1. amorphous In-Ga-Zn oxide (In:Ga:Zn = 1:3:2), O atom (bonded to 1 In, 1 Ga and 2 Zn; 2.93 Å from the defect) at an O vacancy (charge 0; the missing O was bonded to 1 In and 2 Ga; nearest metals Ga at 1.6 Å, Ga at 1.8 Å, In at 2.5 Å, Ga at 3.0 Å and Zn at 3.2 Å): LAK on r²SCAN geometries (remark: such values missed their lab check; a learned potential made the glass; the sign means little, as η is near 1) nuclear quadrupole coupling constant C_Q of ¹⁷O -2.05 MHz
2. amorphous indium-gallium oxide (1:5 In:Ga), O atom (bonded to 3 Ga at 1.89 to 2.03 Å), quenched structure 4, no defects: HSE06 on r²SCAN geometries (remark: such values missed their lab check; a learned potential made the glass) nuclear quadrupole coupling constant C_Q of ¹⁷O 5.88 MHz
3. non-crystalline In–Ga–Zn oxide with [In]:[Ga]:[Zn] = 1:1:2, O atom (bonded to 3 In and 1 Zn; 3.98 Å from the defect) at interstitial H (charge +1; as a hydroxyl; nearest metals Zn at 2.4 Å, Zn at 2.6 Å, Zn at 2.8 Å, Ga at 2.9 Å and In at 3.0 Å): HSE06 on r²SCAN geometries (remark: such values missed their lab check; a learned potential made the glass; includes a lasting rearrangement of the glass) nuclear quadrupole coupling constant C_Q of ¹⁷O 1.84 MHz
4. amorphous indium-zinc oxide (2:1 In:Zn), O atom (bonded to 3 In and 1 Zn; 2.53 Å from the defect) at interstitial H (charge -1; as a hydroxyl; nearest metals In at 2.2 Å, In at 2.5 Å, Zn at 2.5 Å, In at 2.9 Å and Zn at 3.2 Å): HSE06 on r²SCAN geometries (remark: such values missed their lab check; a learned potential made the glass; it may ionize in a larger cell; metals trap two of the electrons, and in HSE06 such forms are almost never as stable as charge +1) nuclear quadrupole coupling constant C_Q of ¹⁷O -3.05 MHz
5. amorphous indium-zinc oxide (1:3 In:Zn), O atom (bonded to 1 In and 3 Zn; 3.35 Å from the defect) at interstitial H (charge -1; as a hydroxyl; nearest metals Zn at 2.4 Å, Zn at 2.4 Å, Zn at 2.7 Å, Zn at 2.8 Å and Zn at 2.9 Å): HSE06 on r²SCAN geometries (remark: such values missed their lab check; a learned potential made the glass; it may ionize in a larger cell; metals trap two of the electrons, and in HSE06 such forms are almost never as stable as charge +1; includes a lasting rearrangement of the glass) nuclear quadrupole coupling constant C_Q of ¹⁷O 1.74 MHz
6. non-crystalline In–Ga–Zn oxide with [In]:[Ga]:[Zn] = 2:1:3, O atom (bonded to 3 In and 1 Zn; 3.32 Å from the defect) at an O vacancy (charge 0; the missing O was bonded to 2 In and 1 Zn; nearest metals In at 1.7 Å, In at 2.2 Å, Zn at 2.4 Å, In at 3.0 Å and In at 3.1 Å): LAK on r²SCAN geometries (remark: such values missed their lab check; a learned potential made the glass) nuclear quadrupole coupling constant C_Q of ¹⁷O -2.88 MHz
7. non-crystalline In–Ga–Zn oxide with [In]:[Ga]:[Zn] = 2:1:1, O atom (bonded to 1 In, 2 Ga and 1 Zn; to 2 Ga and 1 Zn without the defect; 3.09 Å from the defect) at interstitial H (charge +1; as a hydroxyl; nearest metals Ga at 2.4 Å, Ga at 2.6 Å, Ga at 2.8 Å, In at 3.1 Å and Zn at 3.1 Å): r2SCAN (remark: such values missed their lab check; a learned potential made the glass) nuclear quadrupole coupling constant C_Q of ¹⁷O -3.75 MHz, asymmetry ηQ of the quadrupole coupling tensor 0.17
8. non-crystalline In–Ga–Zn oxide with [In]:[Ga]:[Zn] = 1:1:4, O atom (bonded to 1 In and 2 Zn at 1.92 to 2.05 Å), quenched structure 6, no defects: HSE06 on r²SCAN geometries (remark: such values missed their lab check; a learned potential made the glass; the sign means little, as η is near 1) nuclear quadrupole coupling constant C_Q of ¹⁷O -5.03 MHz
9. non-crystalline In–Ga–Zn oxide with [In]:[Ga]:[Zn] = 5:1:3, O atom (bonded to 2 In and 1 Zn; 3.02 Å from the defect) at an O vacancy holding two H (charge +2; as one H on metal and a hydroxyl; the missing O was bonded to 2 In, 1 Ga and 1 Zn; nearest metals In at 2.2 Å, Zn at 2.2 Å, In at 2.3 Å, Ga at 2.3 Å and In at 3.4 Å): LAK on r²SCAN geometries (remark: such values missed their lab check; a learned potential made the glass) nuclear quadrupole coupling constant C_Q of ¹⁷O 4.57 MHz
10. non-crystalline In–Ga–Zn oxide with [In]:[Ga]:[Zn] = 3:2:1, O atom (bonded to 2 In and 1 Zn; 3.61 Å from the defect) at an O vacancy (charge +2; the missing O was bonded to 1 In, 2 Ga and 1 Zn; nearest metals In at 2.3 Å, Ga at 2.3 Å, Ga at 2.4 Å, Zn at 2.9 Å and Ga at 3.0 Å): LAK on r²SCAN geometries (remark: such values missed their lab check; a learned potential made the glass) nuclear quadrupole coupling constant C_Q of ¹⁷O 3.38 MHz
11. amorphous indium-gallium oxide (2:1 In:Ga), O atom (bonded to 4 In; to 3 In without the defect; 3.23 Å from the defect) at an O vacancy with one H 4.1 Å away (charge -1; as H on metal; the missing O was bonded to 1 In and 2 Ga; the metals nearest to the vacant site are In at 1.6 Å, In at 1.6 Å, In at 2.9 Å, In at 3.2 Å and Ga at 3.5 Å): LAK on r²SCAN geometries (remark: such values missed their lab check; a learned potential made the glass; metals trap two of the electrons, and in HSE06 such forms are almost never as stable as charge +1) nuclear quadrupole coupling constant C_Q of ¹⁷O 3.08 MHz
12. In2O3 in the amorphous state, O atom (bonded to 4 In; 3.07 Å from the defect) at an O vacancy (charge 0; the missing O was bonded to 4 In; nearest metals In at 1.7 Å, In at 2.0 Å, In at 2.3 Å, In at 2.7 Å and In at 3.4 Å): HSE06 on r²SCAN geometries (remark: such values missed their lab check; a learned potential made the glass) nuclear quadrupole coupling constant C_Q of ¹⁷O 2.78 MHz
13. non-crystalline In–Ga–Zn oxide with [In]:[Ga]:[Zn] = 1:4:1, O atom (bonded to 2 In and 2 Ga at 1.97 to 2.16 Å), quenched structure 3, no defects: r2SCAN (remark: such values missed their lab check; a learned potential made the glass) nuclear quadrupole coupling constant C_Q of ¹⁷O -2.83 MHz, asymmetry ηQ of the quadrupole coupling tensor 0.60
14. non-crystalline In–Ga–Zn oxide with [In]:[Ga]:[Zn] = 2:3:1, O atom (bonded to 3 In and 1 Ga at 2.13 to 2.16 Å), quenched structure 6, no defects: HSE06 on r²SCAN geometries (remark: such values missed their lab check; a learned potential made the glass) nuclear quadrupole coupling constant C_Q of ¹⁷O 2.40 MHz
15. amorphous InGaZnO4 of low density (4.75 g/cm³), O atom (bonded to 2 In and 2 Zn; 2.73 Å from the defect) at an O vacancy holding two H (charge 0; as two H on metals; the missing O was bonded to 1 In and 3 Zn; nearest metals Zn at 1.8 Å, In at 1.9 Å, Zn at 2.0 Å, Zn at 3.2 Å and Zn at 3.2 Å): r2SCAN (remark: such values missed their lab check; a learned potential made the glass; includes a lasting rearrangement of the glass) nuclear quadrupole coupling constant C_Q of ¹⁷O -1.99 MHz, asymmetry ηQ of the quadrupole coupling tensor 0.74
16. amorphous In-Ga-Zn oxide (In:Ga:Zn = 1:2:1), O atom (bonded to 1 In and 2 Ga at 1.81 to 2.18 Å), defect-free, quenched sample 6: r2SCAN (remark: such values missed their lab check; a learned potential made the glass) nuclear quadrupole coupling constant C_Q of ¹⁷O 4.81 MHz, asymmetry ηQ of the quadrupole coupling tensor 0.75